the Fm-3m PbF2(111)/P-6m2 InSe(0001) heterojunction was studied in r2SCAN+rVV10 with HSE06 band edges, where its barrier height for holes going from PbF2 to InSe equals -2.13 eV and its barrier height for electrons going from InSe to PbF2 equals 2.19 eV.
the Fm-3m SrO(100)/Pnma GeSe(001) heterojunction was studied in r2SCAN+rVV10 with HSE06 band edges, where its barrier height for holes going from SrO to GeSe equals -2.44 eV and its barrier height for electrons going from GeSe to SrO equals 1.00 eV.
Imma Zn2SnO4(100) [spinel (110)] on P21/c As2Se3(010), fit 2 was studied in r2SCAN+rVV10 with HSE06 band edges, where its barrier height for holes going from Zn2SnO4 to As2Se3 equals -1.83 eV and its barrier height for electrons going from As2Se3 to Zn2SnO4 equals -0.976 eV.
Within r2SCAN+rVV10 with HSE06 band edges, the P63mc GaN(10-10)/P42/mnm SnO2(110) heterojunction is found to have a barrier height for holes going from GaN to SnO2 of 1.62 eV and a barrier height for electrons going from SnO2 to GaN of 1.97 eV.
the F-43m CdS(100)/Fm-3m CaS(100) heterojunction, lattice match 2 was studied in r2SCAN+rVV10 with HSE06 band edges, where its barrier height for holes going from CdS to CaS equals 0.175 eV and its barrier height for electrons going from CaS to CdS equals -1.11 eV.
Within r2SCAN+rVV10 with HSE06 band edges, P42/mnm NiF2(101) on P21212 As2SO6(001) is found to have a barrier height for holes going from NiF2 to As2SO6 of 0.0278 eV and a barrier height for electrons going from As2SO6 to NiF2 of 0.297 eV.
Within r2SCAN+rVV10 with HSE06 band edges, the F-43m ZnSe(100)/I41/a BaWO4(001) heterojunction is found to have a barrier height for holes going from ZnSe to BaWO4 of 3.47 eV and a barrier height for electrons going from BaWO4 to ZnSe of -0.406 eV.
Within r2SCAN+rVV10 with HSE06 band edges, the P63/mmc WS2(0001)/P63/mmc MoSe2(0001) heterojunction is found to have a barrier height for holes going from WS2 to MoSe2 of -0.256 eV and a barrier height for electrons going from MoSe2 to WS2 of -0.153 eV.
the F-43m GaAs(110)/Cmcm BaPdS2(010) heterojunction was studied in r2SCAN+rVV10 with HSE06 band edges, where its barrier height for holes going from GaAs to BaPdS2 equals 1.02 eV and its barrier height for electrons going from BaPdS2 to GaAs equals 1.12 eV.
the I4/mmm Ba2ZrS4(001)/R-3 ZnTiO3(10-14) heterojunction was studied in r2SCAN+rVV10 with HSE06 band edges, where its barrier height for holes going from Ba2ZrS4 to ZnTiO3 equals 2.03 eV and its barrier height for electrons going from ZnTiO3 to Ba2ZrS4 equals -1.37 eV.
the P42/mnm MgSb2O6(101)/R-3c Al2O3(01-12) heterojunction was studied in r2SCAN+rVV10 with HSE06 band edges, where its barrier height for holes going from MgSb2O6 to Al2O3 equals 0.324 eV and its barrier height for electrons going from Al2O3 to MgSb2O6 equals -4.60 eV.
the Fm-3m LiCl(100)/P-4m2 Ga2AsP(001) [zincblende (100)] heterojunction was studied in r2SCAN+rVV10 with HSE06 band edges, where its barrier height for holes going from LiCl to Ga2AsP equals -3.77 eV and its barrier height for electrons going from Ga2AsP to LiCl equals 2.37 eV.
the P42/mnm MgF2(100)/P-421m AgYTe2(100) heterojunction was studied in r2SCAN+rVV10 with HSE06 band edges, where its barrier height for holes going from MgF2 to AgYTe2 equals -6.37 eV and its barrier height for electrons going from AgYTe2 to MgF2 equals 1.82 eV.
the Fm-3m SrF2(111)/R-3c AlF3(01-12) heterojunction was studied in r2SCAN+rVV10 with HSE06 band edges, where its barrier height for holes going from SrF2 to AlF3 equals 1.34 eV and its barrier height for electrons going from AlF3 to SrF2 equals -0.334 eV.
Within r2SCAN+rVV10 with HSE06 band edges, the Pnma CaZrO3(010)/P4mm BaTiO3(100) heterojunction is found to have a barrier height for holes going from CaZrO3 to BaTiO3 of -0.530 eV and a barrier height for electrons going from BaTiO3 to CaZrO3 of 1.82 eV.
Within r2SCAN+rVV10 with HSE06 band edges, P42/mnm MgF2(110) on P-4m2 InGaSb2(100) [zincblende (110)] is found to have a barrier height for holes going from MgF2 to InGaSb2 of -6.76 eV and a barrier height for electrons going from InGaSb2 to MgF2 of 2.76 eV.
the R-3 Zn2SiO4(21-31)/F-43m CdSe(111)A heterojunction was studied in r2SCAN+rVV10 with HSE06 band edges, where its barrier height for holes going from Zn2SiO4 to CdSe equals -2.00 eV and its barrier height for electrons going from CdSe to Zn2SiO4 equals 1.46 eV.
Within r2SCAN+rVV10 with HSE06 band edges, the F-43m GaAs(110)/P41212 SiO2(100) heterojunction is found to have a barrier height for holes going from GaAs to SiO2 of 3.43 eV and a barrier height for electrons going from SiO2 to GaAs of -2.81 eV.
the Fm-3m NaF(100)/P4/nmm Ba2OTe(001) heterojunction was studied in r2SCAN+rVV10 with HSE06 band edges, where its barrier height for holes going from NaF to Ba2OTe equals -4.63 eV and its barrier height for electrons going from Ba2OTe to NaF equals 1.79 eV.
Within r2SCAN+rVV10 with HSE06 band edges, the P63mc BeO(10-10)/R-3m LiRhO2(0001) heterojunction is found to have a barrier height for holes going from BeO to LiRhO2 of -4.22 eV and a barrier height for electrons going from LiRhO2 to BeO of 1.99 eV.
Within r2SCAN+rVV10 with HSE06 band edges, Pnma NaMgF3(010) on P4/nmm WO3(001) is found to have a barrier height for holes going from NaMgF3 to WO3 of -0.751 eV and a barrier height for electrons going from WO3 to NaMgF3 of 7.19 eV.
Within r2SCAN+rVV10 with HSE06 band edges, the R-3m Bi2Se3(0001)/C2/m As2Te3(001) heterojunction is found to have a barrier height for holes going from Bi2Se3 to As2Te3 of -0.912 eV and a barrier height for electrons going from As2Te3 to Bi2Se3 of -1.36 eV.
Within r2SCAN+rVV10 with HSE06 band edges, the P63/mmc LaSeF(0001)/P63/mmc WS2(0001) heterojunction is found to have a barrier height for holes going from LaSeF to WS2 of 0.965 eV and a barrier height for electrons going from WS2 to LaSeF of 1.91 eV.
the P-4m2 Ga2AsP(100) [zincblende (110)]/F-43m GaP(110) heterojunction was studied in r2SCAN+rVV10 with HSE06 band edges, where its barrier height for holes going from Ga2AsP to GaP equals 0.375 eV and its barrier height for electrons going from GaP to Ga2AsP equals -0.0780 eV.